We ran r²SCAN+U+rVV10 on rhombohedral CuMnCl3 (R-3) and found that its computed min. direct gap is 2.83 eV.